Computed values

* Ba2SnGe (space group Amm2), (010) surface, 10.3 Å film: r²SCAN surface energy per unit area 0.8 J/m^2
* (001) Sc$_4$BBi$_2$ surface (space group I4/mmm), 22.4 Å film: GGA-PBEsol surface energy per unit area 0.6 J/m^2
* (010) BaAg$_5$Zn$_2$ surface (space group Immm), 11.4 Å film: PET-OMat-S (machine-learned potential) surface energy per unit area 0.6 J/m^2
* Ba2FeBiO6 (space group Fm-3m), (110) surface, 11.7 Å film: r2SCAN+rVV10 (remark: not the ground state; doubtful: it includes the strain energy of another functional's geometry) surface energy per unit area 1.0 J/m^2